DFT results

| formula | space group | case | functional | remark | result | experiment |
|---|---|---|---|---|---|---|
| TiPdP | #189 | - | PET-OMat-S (machine-learned potential) | - | lowest optical phonon frequency at Γ (imaginary shown as negative) 84.48 cm^-1 | - |
| LaMnBiO6 | #149 | - | r2SCAN+rVV10 | not the ground state | conduction-band effective mass 0.65 m0 | - |
| Mn2CoGe | #216 | -3% biaxial strain in the (001) plane | HISS | doubtful: the run may have ended in a false, metastable or unconverged electronic or spin state | electronic DOS in a window of about ±0.2 eV centered on the Fermi energy 0.362 states/eV per atom; spin polarization around the Fermi energy -45.58 %; max. atomic spin moment m_s 4.312 μB; E_strain -17.72 meV atom⁻¹; mean in-plane stress σ_∥ (positive = tensile) 1.943 GPa | - |
| LaCu | #166 | - | vdW-DF2 | - | electronic DOS in a window of about ±0.2 eV centered on the Fermi energy 1.401 states/eV per atom | - |
| barium orthovanadate | #166 | -0.5% biaxial strain in the (0001) plane | r2SCAN+SOC | - | calculated bandgap 4.18 eV | unstrained Ba3V2O8 (rhombohedral, R-3m): optical gap = 4.0 eV (fundamental absorption boundary, optical absorption) |
| BeCdZn3Se5 | #44 | - | r2SCAN | - | mass density 5.219 g/cm³; mean nearest-neighbour distance 2.421 Å; cell parameter a 3.971 Å; cell parameter along the b axis 3.971 Å; length of lattice vector c 28.75 Å; average nearest-neighbor distance at the 4-coordinate Be site 2.309 Å | - |
| WPt | #51 | - | PBEsol | - | heat of formation -0.27 eV per atom | - |
| barium bismuth oxyborate | #12 | - | PBEsol | - | volume per atom 15.1 Å^3/atom | - |
| Cd2Be2S3Se | #38 | at 2.5 GPa | PBEsol | - | static dielectric constant ε_0 9.3 | - |
| CaTi2O4 | #63 | - | LDA | - | calculated bandgap 0.00 eV | - |
| Mg2YAu2 | #139 | - | r2SCAN | - | electronic DOS in a window of about ±0.2 eV centered on the Fermi energy 0.499 states/eV per atom | - |
| Sc6Co4NiPd | I4/mmm | - | rVV10 | - | calculated bandgap 0.00 eV | - |
| ZnSbS | #31 | on the lattice of CoSbS | r2SCAN | - | mean nearest-neighbour distance 2.319 Å; average nearest-neighbor distance at the 6-coordinate Zn site 2.445 Å | - |
| Mn3Ga | #225 | - | HISS | - | volume per atom 16.5 Å^3/atom | - |
| dialuminum trisulfide | #109 | on the lattice of Ga2S3 | HSE06 | - | calculated smallest direct gap 4.298 eV | unstrained Al2S3 (P61): band gap = 4.1 eV |
| 3R-tungsten(IV) sulfide | - | +3% biaxial strain in the (0001) plane | LDA (VWN) | - | calculated bandgap 0.47 eV | unstrained WS2 (3R, R3m): optical gap = 2.07 eV |